Simulation summary

Q: What does PBE0-D3(BJ)/SMD//B3LYP-D4 give for the aqueous hydrolysis of the silicon model compound SiH₂(SiH₃)-SiH₃ at the Si-Si bond (2 further explicit waters, in pure water, an alternative to the lowest path found, direct path with no adduct) (remark: this method missed its lab check; rough, as a constrained structure stands in for a saddle)?
A: The Gibbs free energy barrier at 25 °C (largest rise from the reactants or any preceding minimum) is 162.0 kJ/mol.

Q: What does PBEsol on HSE06 geometries give for a complex of a Mg-for-Al substitution and a Zr-for-Al substitution (MgAl–ZrAl) in wurtzite AlN (space group P6₃mc) (charge +1, spin 1/2, about Cs symmetry, nucleus: N with 3 Al at 1.91 Å and 1 Mg at 2.18 Å, with the most spin)?
A: The ¹⁴N isotropic hyperfine coupling constant is 8.96 MHz, the ¹⁴N anisotropic hyperfine constant b (A∥ = a + 2b) is 18.4 MHz, the ¹⁴N quadrupole coupling constant e²qQ/h is 2.86 MHz and the site spin magnetisation (Voronoi-cell integration) is 0.394 electrons.